DFT results

Calculations on RbTc$_2$F$_{11}$ in No. 72 with r²SCAN yield a 4p orbital population per Rb atom (occupied states) of 6.0, a normalized first moment of the occupied Rb 4p projected density of states about the VBM of -8.48 eV, a 4d orbital population per Tc atom (occupied states) of 4.2, a normalized first moment of the occupied Tc 4d projected density of states about the VBM of -4.53 eV, a 2p orbital population per F atom (occupied states) of 5.5 and a normalized first moment of the occupied F 2p projected density of states about the VBM of -4.03 eV.

Calculations on Ni$_3$Ga in No. 139 with r²SCAN yield a distance between the nearest nickel and gallium atoms of 2.48 Å and a smallest nickel–nickel separation d$_{min}$ of 2.48 Å.

With r²SCAN, we obtain for Pd$_{14}$InBi in No. 123 a calculated energy gap of 0.00 eV.

With r²SCAN, we obtain for cadmium selenite (CdSeO$_3$) in No. 62 a mean Bader atomic volume of cadmium of 14.5 Å^3, a mean Bader atomic volume of selenium of 13.3 Å^3 and a mean Bader atomic volume of oxygen of 13.4 Å^3.

With r²SCAN, we obtain for MnNiRh$_2$ in No. 119 an enthalpy of formation of -0.17 eV per atom.

With r²SCAN, we obtain for zinc monoarsenide (ZnAs) in No. 61 a hole mass parallel to the c-axis of 0.19 mₑ, an a-axis hole mass m$_h$,a of 0.34 mₑ and a b-axis hole mass m$_h$,b of 0.65 mₑ.

Calculations on Mg$_2$Au$_2$Sn in No. 127 with r²SCAN yield an ε″ (interband, 3 eV) of 7.5 and an ε″ (interband, 5 eV) of 3.3.

Calculations on Li$_4$AgGe in No. 63 with r²SCAN yield a λ$_{dip}$ (reflectance) of 410 nm and a minimum reflectance of the dip of 44 %.

Calculations on Rh3SeI7 in P3m1 with r2SCAN+rVV10 yield a mean Bader atomic volume of rhodium of 16.4 Å^3, a mean Bader atomic volume of selenium of 26.3 Å^3 and a mean Bader atomic volume of iodine of 35.8 Å^3.

With r2SCAN+rVV10, we obtain for Ba$_3$EuI$_8$ in No. 139 a mean Bader atomic volume of barium of 29.1 Å^3, a mean Bader atomic volume of europium of 23.6 Å^3 and a mean Bader atomic volume of iodine of 51.1 Å^3.

With r2SCAN+rVV10, we obtain for C$_7$H$_{11}$Cl$_3$O in No. 2 an enthalpy of formation of -0.27 eV per atom.

Calculations on CrRu$_5$Ga$_4$ in No. 123 with r²SCAN yield a largest on-site spin moment (sphere-integrated) of 2.05 Bohr magnetons.

With r²SCAN, we obtain for BNi₄Zn in Immm a mean Bader atomic volume of nickel of 10.9 Å^3, a mean Bader atomic volume of zinc of 11.2 Å^3 and a mean Bader atomic volume of boron of 6.2 Å^3.

Calculations on Pb$_2$Sn$_3$S$_8$ in No. 12 with r2SCAN+rVV10 yield a formation energy relative to the convex hull of 70 meV atom⁻¹, a cohesive energy of the solid of 3.68 eV per atom, a ρ of 5.15 g/cc and a SOC-corrected formation energy of -0.468 eV per atom.

With r²SCAN, we obtain for YCu$_2$In in No. 194 an enthalpy of formation of -0.36 eV per atom.

With r2SCAN+rVV10, we obtain for Rb$_2$MgSiS$_4$ in No. 70 an effective mass of electrons of 0.35 mₑ.

Calculations on Y$_2$Cu$_3$In in No. 69 with r²SCAN yield a D(E$_F$) of 0.73 per eV per atom.

Calculations on Cu$_5$Ga$_2$Al in No. 139 with r²SCAN yield an optical reflectivity R at 450 nm of 63 %, an optical reflectivity R at 550 nm of 67 %, an optical reflectivity R at 633 nm of 67 % and an optical reflectivity R at 650 nm of 68 %.

With r2SCAN+rVV10, we obtain for Y$_4$GeSb$_2$As in No. 10 an Y 4d contribution to N(E$_F$) in states per eV per Y atom of 0.24, a Ge 4s contribution to N(E$_F$) in states per eV per Ge atom of 0.004, a Ge 4p contribution to N(E$_F$) in states per eV per Ge atom of 0.77, a Sb 5s contribution to N(E$_F$) in states per eV per Sb atom of 0.003, a Sb 5p contribution to N(E$_F$) in states per eV per Sb atom of 0.36 and an As 4s contribution to N(E$_F$) in states per eV per As atom of 0.002.

Calculations on PtSiSb in No. 14 with r²SCAN yield an elastic stiffness constant C$_{44}$ of 69.4 GPa, an elastic stiffness constant C$_{55}$ of 70.5 GPa, an elastic stiffness constant C$_{66}$ of 93.8 GPa, an elastic stiffness constant C$_{15}$ of 13.9 GPa, an elastic stiffness constant C$_{25}$ of -18.0 GPa and an elastic stiffness constant C$_{35}$ of -31.2 GPa.

Calculations on Sr$_2$ZnGa in No. 11 with r²SCAN yield a magnitude of e²qQ/h at the Ga site of 16.7 MHz and a maximum gallium nuclear quadrupole resonance (NQR) frequency of 9.60 MHz.

Calculations on RaCuTe$_2$O$_7$ in No. 40 with r²SCAN yield a volume per atom of 14.5 Å³/atom.

Calculations on SmTl in No. 123 with r²SCAN (remark: metallic, and in good metals electrons carry most of the heat) yield a B/G of 3.35, a P-wave velocity V$_P$ of 2.82 km/s, a shear wave velocity of 1.30 km/s, a mean sound speed of 1.47 km/s, a Debye temperature T$_D$ of 144 K and a minimum lattice thermal conductivity κ$_{min}$ of 0.33 W m-1 K-1.

With r2SCAN+rVV10 shifted to the HSE06 gap, we obtain for K$_3$Nb$_2$AsSe$_{11}$ in No. 9 a calculated E$_{onset}$ − E$_g$ of 0.06 eV, an absorption threshold for vertical transitions at α = 10 μm⁻¹ of 2.06 eV, a direct absorption coefficient at 589 nm of 11 per μm and a theoretical maximum power conversion efficiency of a 0.5 μm thick solar cell from direct absorption of 21.8 %.

Calculations on La$_2$CuInSe$_5$ in No. 36 with r²SCAN yield a formation energy relative to the convex hull of 43 meV atom⁻¹, a cohesive energy of the solid of 4.49 eV per atom and a ρ of 6.42 g/cc.

Calculations on SrCu$_2$Au$_3$ in No. 191 with r²SCAN yield an ε″ (interband, 0.5 eV) of 71, an ε″ (interband, 0.75 eV) of 27, an ε″ (interband, 1 eV) of 18, an ε″ (interband, 1.25 eV) of 13, an ε″ (interband, 1.5 eV) of 12 and an ε″ (interband, 2 eV) of 7.1.

Calculations on LTON (LaTiO$_2$N) in No. 1 with r²SCAN yield an average net Bader charge per La atom of 2.07 e, an average net Bader charge per Ti atom of 2.20 e, an average net Bader charge per O atom of -1.33 e and an average net Bader charge per N atom of -1.61 e.

Calculations on YPTeSe$_3$ in No. 2 with r2SCAN+rVV10 yield a formation energy relative to the convex hull of 74 meV atom⁻¹, a cohesive energy of the solid of 3.97 eV per atom, a ρ of 4.86 g/cc and a SOC-corrected formation energy of -0.886 eV per atom.

Calculations on Zr$_5$AlSb$_3$ in No. 193 with r²SCAN yield an elastic shear modulus of 71.4 GPa, a Young's modulus of 178 GPa, a negative ratio of transverse to axial strain of 0.25, a ρ of 7.37 g/cc, a bulk modulus under hydrostatic loading of 118 GPa and a Ranganathan–Ostoja-Starzewski anisotropy index of 0.12.

With r2SCAN+rVV10 shifted to the HSE06 gap, we obtain for Bi$_2$OSe$_2$ in No. 36 a refractive index n$_a$ at 589 nm of 4.78, a refractive index along the b axis at 589 nm of 4.56 and a refractive index n in the crystallographic c direction at λ = 589 nm of 4.14.

With r²SCAN, we obtain for Mg₃₀NbO₃₂Zn in P4/mmm a μ_Nb of 1.43 Bohr magnetons.

Calculations on AgZnIn$_2$ in No. 166 with r²SCAN yield a zz component of the In electric-field-gradient tensor in its principal axis system of -10.2 ×10²¹ V/m², an In-site field-gradient asymmetry parameter of 0.00, a magnitude of e²qQ/h at the In site of 191 MHz and a maximum indium nuclear quadrupole resonance (NQR) frequency of 31.8 MHz.